Simulation summary

Calculations on a substitutional P impurity at the O site (P_O) (site 2 of 4) in BiIO4 in Pca2_1 (1 of 16 replaced) with r2SCAN+D3(BJ) yield a substitution energy of 4.6 eV.
With MACE-MPA-0 (machine-learned potential), we obtain for S substituting for Te (site 2 of 5) in TiPt4Se5Te5 in P3m1 (1 in 15) (remark: doubtful: it includes the strain energy of another functional's geometry) a substitution energy of 0.0 eV.
Calculations on a (11-20) slab of Ta3W3Mo in R3m (d_slab = 9.0 Å) with HSE (remark: doubtful: it includes the strain energy of another functional's geometry) yield a surface energy per unit area of 3.2 J/m².
Calculations on a neutral Hf-on-Ir antisite in HfZrMoIr in F-43m (32-atom cell, from the pure elements) with GGA-PBEsol yield a formation energy of 2.0 eV.
Calculations on a substitutional In impurity at the Zr site (In_Zr) (next to 1 S and 5 Se) in Hf2Zr2S3Se5 in Pm (1 of 4 replaced) with MS1 (remark: doubtful: it includes the strain energy of another functional's geometry) yield a substitution energy of 4.2 eV.
Calculations on the (001) surface of ThCrS3 in Pnma (8.8 Å film) with HSE (remark: not the ground state; doubtful) yield an E_vac − E_CBM of 3.9 eV.
Calculations on a substitutional Au impurity at the Mg site (Au_Mg) in Mg2Cu3P in P6_3/mmc (1 of 12 replaced) with HSE (remark: doubtful: it includes the strain energy of another functional's geometry) yield a substitution energy of 0.0 eV.
With HSE, we obtain for Y2ScTe2 in P4/mbm a near-Fermi-level density of states (DOS, window half-width ≈ 0.2 eV) of 0.576 states/eV per atom.
With HSE03, we obtain for a substitutional Bi impurity at the S site (Bi_S) (next to 1 Sb) in a sheet of SbS2 (1 of 20 replaced) (remark: doubtful: the cells may differ in a second way, such as a distortion that only some of them made, so their differences needn't come from the stated change) a computed largest gap near EF of 1.186 eV.
Calculations on a (100) slab of Al5P2AsSb2 in Imm2 (d_slab = 8.2 Å) with HISS+SOC yield an E_vac − E_CBM of 4.0 eV.
Calculations on a (001) film of Ag8Zn2Ga (about 12 Å thick (on the ordered crystal's own axes)) with HSE yield a near-Fermi-level density of states (DOS, window half-width ≈ 0.2 eV) of 0.304 states/eV per atom.
Calculations on a (11-20) slab of corundum-type vanadium(III) oxide in R-3c (d_slab = 7.2 Å) with r²SCAN (remark: doubtful: the cells may be in different spin or electronic states, so their differences needn't come from the stated change) yield a magnetic moment of 0.2 μB/atom.
With GGA-PBEsol, we obtain for a (10-10) slab of Mo2CrRuN4 in P-3m1 (d_slab = 4.9 Å) a computed band gap Eg of 0.0 eV.
Calculations on Sb substituting for Sn in Pd3Sn2S2 in I213 (1 in 8) with HSE (remark: doubtful: the cells may differ in a second way, such as a distortion that only some of them made, so their differences needn't come from the stated change) yield a substitution energy of 0.2 eV.
With LAK, we obtain for rock-salt magnesium selenide a computed largest gap near EF of 2.633 eV and a computed gap between the highest occupied and lowest unoccupied levels of 2.633 eV. When MgSe (zincblende, F-43m) is measured, the band gap is 4.0 eV.
With sX-LDA, we obtain for a (11-20) slab of cadmium cyanamide in R-3m (d_slab = 8.8 Å) a computed smallest valence-to-conduction band gap at the same k-point of 2.856 eV.
With GGA-PBEsol, we obtain for a substitutional Cd impurity at the Ag site (Cd_Ag) in La5Ag in P4/mmm (1 of 4 replaced) a near-Fermi-level density of states (DOS, window half-width ≈ 0.4 eV) of 1.358 states/eV per atom.
With r²SCAN, we obtain for Ru4CoIr7 in C2 a near-Fermi-level density of states (DOS, window half-width ≈ 0.4 eV) of 0.939 states/eV per atom and a ΔH_mix relative to RuCo2 (Immm) and RuIr2 (Immm) of 1.769 meV per atom.
Calculations on a (110) slab of CsPSSe2 in Immm (d_slab = 11.4 Å) with DFT-LDA yield an E_vac − E_CBM of 3.4 eV.
Calculations on a (110) slab of Tl2Cu2GeTe4 in Fmm2 (d_slab = 8.3 Å) with HISS (remark: doubtful: it includes the strain energy of another functional's geometry) yield a surface energy per unit area of 0.1 J/m².
Calculations on a free-standing 2D crystal of boron monoselenide in P-3m1 (thickness of 2 layers) with r2SCAN+D4 yield an energy of cleavage of 0.2 J/m².
With r²SCAN, we obtain for a substitutional Cl impurity at the N site (Cl_N) in Y9In3N2 in P-3m1 (1 of 4 replaced) (remark: doubtful) a substitution energy of 1.9 eV.
Calculations on RuAgF6 in R-3 with HSE yield a computed largest gap near EF of 1.697 eV, a computed gap between the highest occupied and lowest unoccupied levels of 1.697 eV and a maximum local spin moment of 2.250 Bohr magnetons.
With HSE, we obtain for In3Al6BC2 in C2/m a computed band gap Eg of 0.0 eV.
Calculations on a substitutional Al impurity at the Co site (Al_Co) in VCo3 in Pm-3m (1 of 24 replaced) with r²SCAN yield a substitution energy of -0.7 eV.
Calculations on TiNb3NiCu3 in Pmm2 with SevenNet-0 (machine-learned potential) (remark: doubtful: it relaxed to a cell whose proportions differ from the given one's by over 8%) yield an E_form of -0.1 eV per atom.
Calculations on a substitutional Au impurity at the Mg site (Au_Mg) in post-perovskite magnesium metagermanate in Cmcm (1 of 6 replaced) with r²SCAN yield a lattice parameter along the a axis of 2.825 angstrom, a cell parameter along the b axis of 9.508 angstrom, a unit-cell parameter c of 7.054 angstrom, an average of the 8 shortest interatomic distances from the doping site of 2.364 angstrom and a per-atom volume change ΔV/V0 of 4.207 %.
Calculations on CaAuBi2 in P4/nmm with GGA-PBEsol yield a volume of 26 Å^3/atom.
With GGA-PBEsol, we obtain for neutral H in an interstitial position (H_i) in Y4Pd3Ge in Pmm2 (32-atom cell, μi = μi(pure element)) a formation energy of -0.7 eV.
With HSE06+D3(BJ), we obtain for a sheet of CdSbI in P21/m (2 layers) a computed band gap Eg of 0.9 eV.
With r2SCAN+rVV10, we obtain for WCr7 in R-3m a near-Fermi-level density of states (DOS, window half-width ≈ 0.4 eV) of 0.687 states/eV per atom.
Calculations on ThCo2P2 in P4/nmm with HSE yield a computed band gap Eg of 0.0 eV.